Simulation summary

| crystal | case | theory | remark | In 3d5/2 binding energy (referenced to the vacuum level of the adsorbate-free surface, calibrated to one measured line) [eV] |
|---|---|---|---|---|
| clean bixbyite In$_{2}$O$_{3}$(111) surface | surface In atom (bonded to 5 O, and to O of the adsorbate; 0.9 Å below the adsorbate-free surface's top heavy atom) beside intact adsorbed EtOH, coverage 0.56 per nm² | HSE06 ΔSCF on r²SCAN+rVV10 geometries | its calibration, in a metal, may not carry over | 449.30 |
| bare InP(110) | surface In atom (bonded to 3 P, and to O of the adsorbate; 0.2 Å below the adsorbate-free surface's top heavy atom) beside the adsorbed product of the step H2O → OH* + H* (H2O dissociates at a bond to H), coverage 0.68 per nm² | r²SCAN ΔSCF on r²SCAN+rVV10 geometries | its lab check passed, but had no case like this; its calibration, in a metal, may not carry over; the product may have lower forms | 448.87 |